Simulation summary

Within HSE06, an Al-for-Hf substitution paired with interstitial Li (Al_Hf–Li_i) in monoclinic HfO2 (charge +1, spin 1/2, about C1 symmetry, nucleus: O with 3 Hf at 2.09 to 2.17 Å and 1 O at 2.17 Å, 2.17 Å from the atom with the most spin) is found to have a PAW-sphere p spin population of the atom of 0.380 electrons. Within rev-vdW-DF2, SiFCH3* scission to SiCH3* + F* on Si-terminated ZrSi2 (021) (axis convention c < a < b) (remark: this method missed its lab check; the barrier may be too low, as DFT didn't follow the whole path) is found to have a transition-state energy relative to the adsorbed reactant of 0.48 eV. Within rev-vdW-DF2, the band of the C-H stretch of CH bonded to two C and O (one mode per cell) at the reacting site before the step O-AlMe(OiPr)* + H2O → O-Al(OH)(OiPr)* + CH4 (earlier: AlMe2(OiPr) monomer binds at O-H and loses Me as CH4) on amorphous InGaZnO4 with 6.9 OH per nm² (1.2 nm² cell) (remark: one small patch, and a learned potential made the glass) is found to have a ⟨d⟩ of the stretching bonds of 1.107 Å. Within r2SCAN molecular dynamics, one impact of a neutral 35 eV Ar atom on amorphous Al2O3 bearing F, in a rearranged configuration (incident along the normal, aimed at a point 0.1 Å from the highest atom, which is F, on a line that passes 0.07 Å from F 1.3 Å above the top and 0.98 Å from Al at the top, slab at 0 K, depths below the host's highest atom, negative above it) (remark: one trajectory, not a mean; a learned potential made the glass) is found to have a ΔPE at 291.7 fs of 13.85 eV and a ΔPE at 333.7 fs of 11.74 eV. Within B2GP-PLYP-D3(BJ)//ωB97X-D3(BJ), the gas-phase dissociation Cu(MeCp)2 → Cu(MeCp) + MeCp (remark: not checked against measurements) is found to have a bond dissociation energy at 0 K of 1.70 eV. Within r2SCAN on r2SCAN+rVV10 geometries, 2H-MoS2 (P63/mmc) substitutionally doped with tellurium to 3.7×10²⁰ cm⁻³ (1% of the sulfur sites) (bulk layered crystal, periodic array of neutral dopants, at the undoped r2SCAN+rVV10 lattice, no spin-orbit coupling) (remark: not checked against measurements) is found to have a VBM energy of the doped crystal relative to the pristine VBM, after alignment at the host cores of 0.003 eV, a Bloch spectral weight of the VB edge of 100 %, a fraction of the valence band edge state on tellurium of 0.3 %, a change in CBM energy due to doping, with the host atom cores as reference of -0.015 eV, a conduction-band-edge spectral weight after doping of 98 % and a Te contribution to the conduction band minimum of 0.8 %. Within r2SCAN on HSE06 geometries, an As-on-Ga antisite defect paired with an O-for-As substitution (As_Ga–O_As) in GaAs (charge 0, spin 1/2, about C3v symmetry, nucleus: As with 4 Ga at 2.45 to 2.48 Å, 8.31 Å from the atom with the most spin, mean of 6 alike) (remark: this charge is never the stable one; the cell is far too small for this state) is found to have a Voronoi spin population of the atom of 0.010 electrons. Within RPBE//rev-vdW-DF2, the reaction Cu(dmap)2* → Cu(CH3N(CH3)CH2C(CH3)O)(dmap)* + H* on Al-terminated θ-CuAl2(001) (dmap: 1-dimethylamino-2-propoxide) (remark: a bond is so stretched that an adsorbate may be little more than its pieces; the barrier may be too low, as DFT didn't follow the whole path; the barrier may be far too high, as the path may not begin at the reactant's lowest pose) is found to have a transition-state energy relative to the adsorbed reactant of 1.34 eV. Within r2SCAN, an added boron atom in amorphous Ru50Ta50 (in one cell, at the most stable site, with nearby atoms Ru 2.09, Ru 2.12, Ru 2.13, Ta 2.36, Ru 2.44, Ta 2.47, Ta 2.54, Ta 2.81 Å away) (remark: a learned potential made the glass) is found to have a B vibrational frequency (frozen host, lowest of three modes) of 369 cm-1, a ν_2 of B (fixed host, ν_1 ≤ ν_2 ≤ ν_3) of 501 cm-1 and a frequency of the highest of three localized B vibrations with the host held fixed of 653 cm-1. the first intermediate in the aqueous cleavage of the Si-N bond of Si(NH2)2-NH in the ring Si(NH2)2NH(SiH2NH)3 (a cluster model of silicon nitride) by water (3 further explicit waters, in pure water, associative path; at this point: adduct) was studied in B3LYP-D4/C-PCM, where its Si-N bond distance (bond to the leaving group) equals 1.755 Å, its silicon–oxygen distance in the new bond equals 1.769 Å and its ∠(new ligand–central atom–leaving group) equals 90 degrees. Within PBEsol, t-HfO2:Tb (P42/nmc) with 18.8% Tb on the cation sublattice and 4.69% charge-compensating V_O on the O sublattice (stress-free, one quasi-random Hf26Tb6O61 cell) (remark: not checked against measurements; the tetragonal cell is distorted, and is tetragonal only on average; nearer to cubic than to tetragonal) is found to have a one third of the trace of the optical dielectric tensor of 5.01. Within HSE06 on r2SCAN geometries, an O atom (bonded to 1 Ga and 3 Zn at 1.82 to 2.12 Å) in amorphous Ga-Zn oxide (Ga:Zn = 1:5) (defect-free, quenched sample 5) (remark: such values missed their lab check; a learned potential made the glass) is found to have a C_Q(¹⁷O) of -3.83 MHz. Co(Me-amd)2 adsorbed on Co/Si-terminated CoSi(100) (Me-amd: N,N'-dimethylacetamidinate) was studied in detailed balance with unit sticking on r2SCAN+rVV10//rev-vdW-DF2 (remark: the same calculation in rev-vdW-DF2 missed its lab check on binding energies; the energy of spin polarization is rev-vdW-DF2's; may be bound too weakly, as this method favours another spin; the slab's lower magnetic state isn't used), where its log10 of the desorption rate constant in s⁻¹ at 300 °C equals -19.6. Interstitial Cl (Cl_i) in C-type La2O3 (with the pure elements as reservoirs) was studied in rev-vdW-DF2 with HSE06 band edges (remark: a lower state may be missing; the guest may have taken a host atom's site; not checked against measurements), where its formation energy (E_F = E_g/2) equals -0.22 eV and its stable charge state q at midgap E_F equals -1 e. Within ωB97M-V/SMD//B3LYP-D4 with 12 explicit outer waters, the [Fe(C5H7O2)(OH)(H2O)3] species in an aqueous medium (octahedral, quintet, ligand bound by 2 carbonyl O; ligand, in any protonation state: acetylacetonate) is found to have a total charge on the outer waters from IAO population analysis of -0.10 e. A Ca-for-Al substitution (Ca_Al) in Al4Sb3As [P-43m] (an ordered alloy, with the pure elements as reservoirs) was studied in rev-vdW-DF2 with HSE06 band edges (remark: not checked against measurements), where its formation energy (E_F = E_g/2) equals 0.21 eV and its stable charge state q at midgap E_F equals -1 e. Interstitial O paired with interstitial O (O_i–O_i) in β-Si3N4 (net spin 1 μB at charge -1 and 0 μB at charge -2) was studied in HSE06 (remark: such energies were too low in their lab check), where its E_em^vert (e⁻ capture, initial q = -1) equals 1.79 eV, its optical ionization energy (vertical) for electron detrapping from charge -2 equals 4.83 eV, its vertical emission energy for radiative hole capture at charge state -2 equals 0.94 eV and its vertical absorption energy for exciting a valence band electron to the defect at charge -1 equals 3.97 eV. the aqueous cleavage of the Si-H bond of SiH(SiH3)2-H (a cluster model of silicon) by HF2⁻ (1 further explicit water, etchant at 1 mol/L, associative path) was studied in ωB97M-V/SMD//B3LYP-D4 (remark: this method missed its lab check; with so few waters the separated reactants lie too high, so the etchant seems too reactive), where its ΔE_el(separated reactants → intermediate adduct) equals 5.0 kJ/mol. Within HSE06, hydrogen interstitial near the heterointerface of an amorphous ZrO2 film on amorphous Al2O3 (1.6 Å into the amorphous ZrO2 from interface 2, bonded to 1 O at charge +1, bonded to 2 Zr at charge -1) (remark: one site in one model; its depth differs with its charge) is found to have a total spin magnetic moment (q = -1) of 0.00 μB, a length of the shortest bond formed by the H atom, with Zr, charge state -1 of 1.935 Å and a partial charge of the hydrogen atom from intrinsic atomic orbitals, charge state -1 of -0.25 e. A Ge-for-P substitution (Ge_P) in GaAl3P4 [P-43m] (an ordered alloy, in the growth that favours it most, with chemical potentials relative to the elements of 0 eV for Ge and -1.05 eV for P) was studied in r2SCAN with HSE06 band edges (remark: not checked against measurements), where its formation energy E_f of the defect with charge +3 for a Fermi level at the top of the valence band equals 1.98 eV, its formation energy E_f of the defect with charge +1 for a Fermi level at the top of the valence band equals 1.22 eV, its formation energy E_f of the defect with charge -1 for a Fermi level at the top of the valence band equals 2.33 eV and its formation energy (E_F = E_g/2) equals 1.18 eV. Within HSE06, nitrogen substituting for oxygen near the interface of amorphous SiO2 on amorphous InGaZnO4 (6.5 Å into the amorphous InGaZnO4 from interface 1) (remark: one site in one model; the glass itself may hold the carrier; includes a wider rearrangement of the stack; an unsure charge correction; this method missed its lab check) is found to have a (+4/-1) charge transition level above the a-InGaZnO4 VBM of 2.29 eV. Within LDA, a 6-layer WSe2 with stacking sequence AbA-BcB-AbA-BcB-CaC-AbA (sites lettered from the bottom, anions in capitals) (remark: not checked against measurements) is found to have a lattice constant (fixed at the monolayer value) of 3.252 Å, an electrostatic potential difference (vacuum above minus vacuum below) of -199.3 mV and an out-of-plane 2D polarisation (positive upwards) of -1.765 pC/m. Within r2SCAN+rVV10, polar orthorhombic (Pca21) ZrO2 with Al on 6.25% of the cation sites and Cl on 3.12% of the anion sites (stress-free, one quasi-random Zr30Al2O62Cl2 cell) is found to have a volume per cation site of 34.39 Å3 and a mean anion polar displacement (fluorite reference) of 0.232 Å. Y solute in Nb4N3 [I4/mmm] (rich limits set by the pure elements or spontaneous vacancies, ignoring other compounds) was studied in RPBE on r2SCAN geometries (remark: the same calculation in r2SCAN missed its lab check), where its equilibrium E_a for Nb-vacancy-assisted diffusion from the ground-state site, Nb-rich equals 4.89 eV and its activation energy for Nb-vacancy-mediated diffusion at equilibrium under N-rich conditions, referenced to the most stable site equals 3.52 eV. Within r2SCAN molecular dynamics, the recoil ejection of TiF from the surface of initially bare TiN(100), then modified (added F: 16.8 per nm²) (kick along the outward normal to the group TiF as a whole, which has 5 Ti-N bonds to the surface and whose Ti lies 1.80 Å below the highest atom, 0.71 nm² cell at 0 K) (remark: not checked against measurements) is found to have a residual outward E_trans of escaped TiF (est., E_recoil = 11.49 eV) of 0.91 eV and a residual outward E_trans of escaped TiF (est., E_recoil = 12.28 eV) of 2.24 eV. Within rev-vdW-DF2, B/Rh(100) adlayer system with atomic B (1.16 nm² cell) (remark: the surface itself rearranges; may be far too high, as forms that rebuild the surface were set aside) is found to have a WF at 23.2 per nm² of 5.35 eV and a Bader net charge per adsorbed species (mean) at 23.2/nm² of 0.12 e. Vacancy-mediated migration of Zr in TiSi2 [Cmcm] (on Ti's site, paired with a vacancy of Ti, axes a < c < b) was studied in optB86b-vdW on r2SCAN geometries (remark: not checked against measurements), where its impurity–vacancy binding energy (positive if attractive) equals 0.05 eV. Within r2SCAN+rVV10, the ligand transfer F* + Ga(NMe2)3 → NMe2* + GaF(NMe2)2, which hands NMe2 to a top Al atom (originally bonded to 5 F) on α-AlF3(01-12) at the pentacoordinated surface site (1.92 nm² cell) is found to have a ΔZPE of adsorption before reaction of 0.1 eV. Within rev-vdW-DF2, the band of the rock of CH3 bonded to C (mixed with the rock of CH2 bonded to C and N; the lower in wavenumber of 2 such; 2 modes per cell) at the reacting site after the step N-H* + Hf(NEtMe)4 → N-Hf(NEtMe)3* + HNEtMe on silicon (100)-(2×1) surface with one NH2 group and one hydrogen atom per dimer and the groups lined up on one side of the row (1.2 nm² cell) (remark: the product may have lower forms) is found to have a mean harmonic wavenumber weighted by IR intensity of 768 cm-1. Within TASK, interstitial H near the interface of SiO2 on Si(111) (0.8 Å into the amorphous SiO2 from interface 2, bonded to 1 O at charge +1, bonded to 1 Si at charge -1) (remark: one site in one model; the same calculation in HSE06 missed its lab check) is found to have a +1/-1 CTL with respect to the VBM of Si of 0.31 eV. Within r2SCAN with HSE06 band edges, interstitial Si in α-quartz GeO2 [P3121] (remark: a lower state may be missing; an unsure finite-size correction; the guest may have taken a host atom's site) is found to have a lattice relaxation energy for electron capture by the +3 charge state of 1.25 eV, an avg. phonon energy (e⁻ capture at q = +3) of 49 meV, a lower bound to the Huang-Rhys S factor for electron capture at a centre in charge state +3 of 25.5 and a classical barrier for electron capture by multiphonon emission at a center of charge +3 of 1.43 eV. Within r2SCAN ΔSCF on r2SCAN+rVV10 geometries, a surface W atom (bonded to O and 10 W, and to C of the adsorbate; 1.1 Å below the adsorbate-free surface's top heavy atom; one of 2 alike) beside reacted Mo(CO)6 (split into C5MoO5 (on O) and CO (on W)) on W(110), with half a layer of O in threefold hollows (2×1) (coverage 0.88 per nm²) (remark: its lab check passed, but had no case like this; other products may be lower) is found to have an E_B(W 4f7/2) (E_F = 0, calibrated to one experimental line) of 31.51 eV, a W 4f7/2 BE shift from the substrate signal of 0.12 eV, a W 4f7/2 BE shift from the substrate line (initial-state part only) of 0.18 eV and a final-state contribution to the W 4f7/2 core-level shift relative to the substrate peak of -0.06 eV.